compound; symmetry; case; method; remark; mean electron mass [m_e]; experimental value
ZnCdTe₂; P3m1; +2% equibiaxial strain in (0001); r²SCAN; -; 0.11; -
In2AlN3; Cmc21; +1.5% biaxial strain in the (100) plane; PBEsol; -; 0.09; -
Al₂LuScSe₆; P2₁/c; -; rVV10; -; 1.24; -
W₄Se₇Te; P3m1; -1.5% equibiaxial strain in (0001); GFN1-xTB (tight binding); -; 0.49; -
SnGe₃SSe₃; Pm; uniaxial [001] strain of +3%; GLLB-SC; -; 0.27; -
GeBi₂Te₄; -; 2D form, uniaxial strain εyy = -1.6%, y in-plane and ⊥ shortest lattice vector; PBE; -; 0.11; -
ScTeCl; -; 2D form, -1% uniaxial strain along the shortest lattice vector; PBEsol; -; 0.89; -
SnTiSr₂O₆; I4/m; uniaxial [001] strain of +1%; PBE; -; 0.57; -
Si; C2/m; -; optB88-vdW; doubtful: the gap is so narrow that the bands may be inverted; 0.30; Si (phase not stated): electron mass = 0.19 m_e (smallest effective mass)
AlGa₅In₂N₈; P3m1; +1.6% equibiaxial strain in (0001); PBE; -; 0.12; -
Al₂GaN₃; C222; -; PBEsol; doubtful; 0.31; -
alpha-V2O5; Pmmn; +3% biaxial strain in the (100) plane, other dimensions held; LDA; doubtful: it relaxed to a cell whose proportions differ from the given one's by over 8%; 2.03; -
h-BN; P63/mmc; -; r²SCAN+rVV10; -; 0.54; -
Al₂BiLaO₆; P4₂/mcm; -; PBEsol; -; 0.45; -
YScGa2O6; R3; on the lattice of YScAl2O6; mBJ; -; 0.66; -
GeBi3SbTe7; P3m1; at 4 GPa; LDA; doubtful: the gap is so narrow that the bands may be inverted; 0.05; -
Sn₃Ge₃N₈; Pm; -; PBEsol; -; 0.17; -
Si₂As₃PO₁₄; P1; under biaxial strain of +2% in the (001) plane, other dimensions fixed; PBEsol; -; 0.46; -
NbTaLi₂O₆; R3; uniaxial [0001] strain of +0.8%; PBEsol; doubtful; 1.33; -
Ge4STe3; Pm; -; GLLB-SC; -; 0.19; -
Sb2S3; C2/m; -; PBE+D3(BJ); -; 0.23; -
H₂TeO₃; P1; under an applied pressure of 5 GPa; PBEsol+D3; -; 0.70; -
Al₆Se₅S; -; 2D form; LDA; doubtful; 0.46; -
Sc2AlGaN4; Cm; -; LDA; -; 0.39; -